Simulation summary

Calculations on sodium lithium iron oxide (NaLiFe2O4) (No. 74) with r2SCAN+U (remark: the magnetic order is undecided) yield a largest atomic magnetic moment of 4.02 Bohr magnetons, a volume magnetization μ_0M of 1.48 T and a FM stabilisation energy against the most favourable competing order of 0.0 meV per magnetic atom.
Calculations on cesium bismuth telluride (CsBiTe2) (No. 166) with r2SCAN+rVV10 yield a crystal density of 6.14 g/cm^3, a formation energy ΔE_cp relative to the most competing phases of -25 meV per atom and a crystal binding energy relative to isolated atoms of 2.83 eV per atom.
Calculations on SnBrCl (Pmc21) with r2SCAN+rVV10 yield an E_form of -1.01 eV per atom.
Calculations on intermetallic NiBi2 (No. 11) with r2SCAN+rVV10 yield an E_form of 0.04 eV per atom.